Simulation summary

formula & case & functional & remark & result \\
\hline
self-trapped holes (a peroxide at charge +2) in amorphous InGaZnO4 of low density (5.53 g/cm³) & sites at the valence band top, averaged & r2SCAN meta-GGA & a learned potential made the glass; not checked against measurements, and a related check on crystals missed & charge-state transition level (0/2+) referenced to the VBM -0.17 eV \\
rhombohedral lanthanum aluminate & H interstitial adjacent to a Mg dopant on an Al site, charge 0, C1 symmetry, local vibrational mode: the 4th highest of 4, mostly of atoms other than the defect's H and Mg & r2SCAN meta-GGA & its lab check passed, but had no case like this; may depend on the cell's size and k-points; may lie within the host's longitudinal optical band & mode frequency (harmonic) 786 cm^-1; harmonic frequency with ²⁶Mg replacing ²⁴Mg at the defect's Mg site 785 cm^-1 \\